Computed values

| Compound | Space group | System | expt. | Theory | Remark | Surface energy [J/m2] |
|---|---|---|---|---|---|---|
| hexagonal Ba3GaN3 | P63/m, hexagonal | (0001) surface plane, film 5.7 angstroms in thickness | - | LAK | doubtful: it includes the strain energy of another functional's geometry | 0.37 |
| rock-salt indium nitride | - | (110) surface plane, film 9.8 angstroms in thickness | - | PBE | - | 1.36 |
| monoclinic TiGeSi | C2/c, monoclinic | (001) surface plane, film 8.6 angstroms in thickness | - | PET-OMAD-S (machine-learned potential) | - | 1.79 |
| ilmenite-type zinc metatitanate | R-3, rhombohedral | (0001) surface plane, film 9.2 angstroms in thickness | - | r²SCAN | doubtful: it includes the strain energy of another functional's geometry | 0.75 |
| Cu3Sn | P63/mmc | (0001) surface, 6.4 Å film | - | MACE-MPA-0 (machine-learned potential) | - | 0.82 |
| rhombohedral ScAlAs2 | R-3m, rhombohedral | (11-20) surface plane, film 5.7 angstroms in thickness | - | PET-OMAD-S (machine-learned potential) | - | 1.19 |
| tetragonal lutetium nickel borocarbide | I4/mmm, tetragonal | (100) surface plane, film 5.1 angstroms in thickness | - | r²SCAN | - | 2.51 |
| cubic boron nitride | F-43m, cubic | (110) surface plane, film 3.8 angstroms in thickness | - | MACE-MPA-0 (machine-learned potential) | - | 2.44 |
| Ta | Im-3m | (111) surface, 8.5 Å film | Ta (Im-3m): mean surface energy 2.5 J/m² (solid at melting point) | PBE | doubtful: it includes the strain energy of another functional's geometry | 2.72 |
| tetragonal In5PAs4 | I-4m2, tetragonal | (100) surface plane, film 6.5 angstroms in thickness | - | r²SCAN | doubtful: it includes the strain energy of another functional's geometry | 0.64 |
| trigonal HfZr2N3 | P-3m1, trigonal | (10-10) surface plane, film 8.4 angstroms in thickness | - | WC | doubtful: it includes the strain energy of another functional's geometry | 2.89 |
| hexagonal ThRh2 | P63/mmc, hexagonal | (10-10) surface plane, film 8.1 angstroms in thickness | - | MACE-MPA-0 (machine-learned potential) | - | 1.52 |
| tetragonal LaAuAl3 | I4mm, tetragonal | (100) surface plane, film 6.6 angstroms in thickness | - | MACE-MPA-0 (machine-learned potential) | - | 1.11 |
| trigonal InGa2P3 | P3m1, trigonal | (11-20) surface plane, film 7.9 angstroms in thickness | - | PBEsol | - | 0.73 |
| tetragonal Au3Cu | P4/mmm, tetragonal | (110) surface plane, film 8.1 angstroms in thickness | - | PBEsol | - | 1.32 |
| SnSSe | Imma | (110) surface, 5.3 Å film | - | r²SCAN | - | 0.32 |